First-principles data

Dy on ZnTe(110); r2SCAN with HSE06 band edges (remark: this method failed a lab check: a barrier's change between two contacts on one III–V crystal; this method failed a lab check: a barrier's change between two nitrides or other such compounds on Si or Ge; 4f levels left out); electron barrier: 0.53 eV; hole barrier: 1.43 eV
Ga₂AsSb (001) covered by MoP; r2SCAN with HSE06 band edges (remark: this method failed its lab check); electron barrier: 0.28 eV; hole barrier: 0.13 eV
AlN (10-10) covered by VRh; r2SCAN with HSE06 band edges (remark: this method failed its lab check); electron barrier: 2.74 eV; hole barrier: 2.87 eV
film of Ir (111) on BaO (110); r2SCAN+rVV10 with HSE06 band edges; electron barrier: 1.49 eV
La3In on SiGe(110); r2SCAN with HSE06 band edges (remark: this method failed its lab check); electron barrier: 0.67 eV; hole barrier: 0.36 eV
monoclinic Nb₂Se (100)/cubic SiC₂N₄ (110) contact; r2SCAN+rVV10 with HSE06 band edges (remark: this method failed a lab check: a barrier's change between two metals on one substrate); electron barrier: 2.41 eV; hole barrier: 3.15 eV
hexagonal NbSe₂ (0001)/rhombohedral CuGaO₂ (01-12) contact; r2SCAN+rVV10 with HSE06 band edges (remark: this method failed a lab check: a barrier's change between two metals on one substrate); electron barrier: 1.52 eV; hole barrier: 0.92 eV
monoclinic Pd₇Se₂ (001)/cubic GaAs (110) contact; r2SCAN+rVV10 with HSE06 band edges (remark: this method failed a lab check: a barrier's change between two metals on one substrate); electron barrier: 0.83 eV; hole barrier: 0.47 eV
Si–a-La₀.₈Ta₀.₂O₁.₇ interface; r2SCAN with hybrid band edges (remark: a learned potential made the glass; this method failed its lab check); electron barrier: 2.065 eV; hole barrier: 2.306 eV
hexagonal Hf₃Al₃C₅ (0001)/cubic RbMnF₃ (111) contact; r2SCAN+rVV10 with HSE06 band edges (remark: this method failed a lab check: a barrier's change between two metals on one substrate); electron barrier: 2.75 eV; hole barrier: 2.74 eV
hexagonal Zn (0001)/orthorhombic CoAsS (010) contact; r2SCAN+rVV10 with HSE06 band edges (remark: this method failed a lab check: a barrier's change between two metals on one substrate); electron barrier: 0.63 eV; hole barrier: 1.15 eV
P4/mmm NbRu(101) on P41212 MgAs4(103); r2SCAN+rVV10 with HSE06 band edges (remark: this method failed a lab check: a barrier's change between two metals on one substrate); electron barrier: 0.61 eV; hole barrier: 0.79 eV
face-centered cubic Rh (111)/cubic ZrO₂ (111) contact; r2SCAN+rVV10 with HSE06 band edges (remark: this method failed a lab check: a barrier's change between two metals on one substrate); electron barrier: 2.07 eV; hole barrier: 2.92 eV
Si (100) covered by Ta₂Si, with Ge segregated at the interface; r2SCAN with HSE06 band edges (remark: this method failed its lab check); electron barrier: 0.38 eV; hole barrier: 0.74 eV
Sn (101)–1L-HfS₂ interface; r2SCAN+rVV10 with HSE06 band edges (remark: this method failed a lab check: a barrier's change between two contacts, against spectra); electron barrier: 0.294 eV; hole barrier: 1.759 eV
monolayer HfS2 on Au(110); r2SCAN+rVV10 with HSE06 band edges (remark: this method failed a lab check: a barrier's change between two contacts, against spectra); electron barrier: 0.285 eV; hole barrier: 1.768 eV
R3m NiS(10-11) on C2/c Nb2O5(100); r2SCAN+rVV10 with HSE06 band edges (remark: this method failed a lab check: a barrier's change between two metals on one substrate); electron barrier: 0.58 eV; hole barrier: 3.53 eV
orthorhombic LaRh (010)/orthorhombic Ba₅Sb₄ (100) contact; r2SCAN+rVV10 with HSE06 band edges (remark: this method failed a lab check: a barrier's change between two metals on one substrate); electron barrier: 0.43 eV; hole barrier: 0.28 eV
Pbam Ru5Si3(110) on Fd-3m Ge(110); r2SCAN+rVV10 with HSE06 band edges (remark: this method failed a lab check: a barrier's change between two metals on one substrate); electron barrier: 0.65 eV; hole barrier: 0.02 eV
Na on InGaAs2(110); r2SCAN with HSE06 band edges (remark: this method failed a lab check: a barrier's change between two contacts on one III–V crystal; this method failed a lab check: a barrier's change between two nitrides or other such compounds on Si or Ge); electron barrier: -0.34 eV; hole barrier: 0.85 eV
GaN–a-La₀.₉Lu₀.₁O₁.₅ interface; r2SCAN with hybrid band edges (remark: a learned potential made the glass; this method failed a lab check: barrier for electrons); electron barrier: 1.829 eV
GaN (000-1) covered by VSi₂; r2SCAN with HSE06 band edges (remark: this method failed its lab check); electron barrier: 0.17 eV; hole barrier: 2.98 eV
6H-SiC (000-1) covered by ZrNi₂Ga; r2SCAN with HSE06 band edges (remark: this method failed its lab check); electron barrier: 0.86 eV; hole barrier: 2.05 eV
In₂AsP (001) covered by Au₃In; r2SCAN with HSE06 band edges (remark: this method failed its lab check); electron barrier: 0.01 eV; hole barrier: 0.74 eV